First-principles data

At the r2SCAN meta-GGA level, interstitial B in monoclinic HfO2 (P21/c) (net spin 1 μB at charge +2 and 0 μB at charge +1, in a metastable form at charge +1) (remark: one charge is never the lowest (negative U); the host also self-traps holes; such barriers missed their lab check, and real ones can be far lower) shows a ΔEb for hole capture, q = +1 (classical, from potential energy curves along the configuration coordinate) of 0.41 eV and a Marcus-theory energy barrier to hole capture, initial charge +1 of 0.43 eV.
At the r2SCAN meta-GGA level, gold substituting for silicon in β-Si₃N₄ (P6₃/m) (total magnetization (μB): 0 for q = -1, 1 for q = -2, metastable minimum for q = -2) (remark: the spin is unsure; such barriers missed their lab check, and real ones can be far lower) shows a ΔEb for hole capture, q = -2 (classical, from potential energy curves along the configuration coordinate) of 1.06 eV and a Marcus-theory energy barrier to hole capture, initial charge -2 of 0.90 eV.
At the HISS level, Ga on N's site in wurtzite GaN (P63mc) (net spin 2 μB at charge +2 and 3 μB at charge +1) (remark: from an extrapolated curve; such barriers missed their lab check, and real ones can be far lower) shows a ΔEb for hole capture, q = +1 (classical, from potential energy curves along the configuration coordinate) of 0.26 eV.
According to HSE06 hybrid DFT, beryllium substituting for carbon in 4H-SiC (quasi-cubic C site, spin moment 1 μB in charge state -1 and 0 μB in charge state -2) (remark: the same atoms are lower as another defect; such barriers missed their lab check, and real ones can be far lower) has a classical barrier to electron trapping by the defect in charge state -1, from configuration-coordinate curves of 0.16 eV, an electron capture barrier from Marcus theory (initial charge state -1) of 0.15 eV and a Marcus-theory energy barrier to hole capture, initial charge -2 of 1.96 eV.